formula	space group	system	method	Seebeck coefficient at 900 K (doping 1e+18 per cm³) [μV/K]	Seebeck coefficient at 900 K (doping 1e+19 per cm³) [μV/K]	Seebeck coefficient at 900 K (doping 1e+20 per cm³) [μV/K]	Seebeck coefficient at 900 K (doping 1e+21 per cm³) [μV/K]
magnesium niobium oxide Mg3Nb2O8	C2/m, monoclinic	electrons	r²SCAN+SOC	-848	-650	-452	-255
Sr2MgWO6	Fm-3m	electrons	r²SCAN+SOC	-811	-612	-414	-215